First-principles data

reaction AlH3(N(CH3)3)* → AlH2(N(CH3)3)* + H* on Ru(0001) precovered with 13.8 Al per nm², 1.02 nm² cell by RPBE//rev-vdW-DF2 (remark: an adsorbed state may be short-lived; the surface itself rearranges; no saddle, as the path falls straight to the products; further bonds break past the saddle) -> barrier along the proposed path, relative to the adsorbed reactant 0.09 eV
Ir(C2H4)* dissociation to Ir* + C2H4* over Al/Ir-terminated IrAl(110) by RPBE//rev-vdW-DF2 (remark: no saddle was found on the path) -> barrier along the proposed path, relative to the adsorbed reactant 1.48 eV
the reaction Ir(C2H4)2(Cp)* → Ir(cyclo[CCHCHCHCH])(C2H4)2* + H* on Ir(211) by rev-vdW-DF2 (remark: this method missed its lab check; it probably has a faster way to split; no saddle was found on the path) -> barrier along the proposed path, relative to the adsorbed reactant 0.52 eV, apparent activation energy along the proposed path, relative to the reactant in the gas phase -3.15 eV
the reaction HCOOH* → CHOH* + O* on Mo(110) precovered with 10.7 F per nm², 1.12 nm² cell by optB88-vdW//rev-vdW-DF2 (remark: the same calculation in rev-vdW-DF2 missed its lab check on clean surfaces' barriers; the layer rearranges into a higher form than its reference, and a lower one may exist; the layer has a lower arrangement that the search missed; the barrier may be far too high, as the top wasn't joined to the reactant; no saddle, as the path falls straight to the products) -> barrier along the proposed path, relative to the adsorbed reactant 0.42 eV, ΔE from the separately adsorbed products to the top of the proposed path 1.50 eV